Computed values

Crystal & Symmetry & Case & Functional & Result \\
\hline
Li₂CuVS₄ & P-42m & temperature: 300 & Boltzmann equation in PET-MAD, on a structure that the potential relaxed and DFT didn't & mean lattice thermal conductivity at 300 K by the Boltzmann equation in a learned potential 5.50 W/(m K); lattice thermal conductivity in its best direction at 300 K by the Boltzmann equation in a learned potential 10.09 W/(m K); lattice thermal conductivity in its worst direction at 300 K by the Boltzmann equation in a learned potential 3.20 W/(m K); ratio of the best direction's lattice thermal conductivity to the worst's at 300 K by the Boltzmann equation in a learned potential 3.15; mean lattice thermal conductivity with one isotope of each element at 300 K by the Boltzmann equation in a learned potential 5.54 W/(m K); mean width of the phonons, as a share of their frequency, at 300 K by the Boltzmann equation in a learned potential 2.58 % \\
Li₂In₃Ge₃ & Imm2 & (010) slab & PBEsol & surface energy 0.70 J/m² \\
MgGe₄S₂ & R-3m & wavelength: 850, thickness: 1500, diameter: 30, bias: 3, gap: HSE06, bands: hse06 & HSE06, with r2SCAN's spin-orbit correction & computed band gap in the photodiode 1.13 eV \\
CsIn₅Te₈ & P2 & temperature: 300 & derived from AMSET without the carriers' screening of phonons (r2SCAN's bands fitted to HSE06's, with spin-orbit coupling), and from the phonons' Boltzmann equation (r2SCAN+rVV10) & peak figure of merit with holes at 600 K for the lattice scaled from 300 K 0.76 \\